DFT results

a-MgAl2O4, reaction Mg-O + HF → Mg-F + H-O of one molecule with one Mg-O bond, at one 1.96 Å bond picked for a low transition state, with the attacked Mg bonded to 5 O, and the leaving O to 2 Al and 1 Mg at angles of 109° and 133° to the bond, at the transition state / r²SCAN+rVV10 (remark: a learned potential made the glass; other bonds change too; the attacked bond doesn't fully break) / leaving-group distance d(Mg–O_lg) at the attacked Mg 2.10 Å / internuclear distance r between the attacked magnesium and the fluorine of the attacking molecule 2.58 Å / distance d(F–H) between the molecule's F and the H being transferred 1.11 Å / r(leaving O···transferred H) 1.29 Å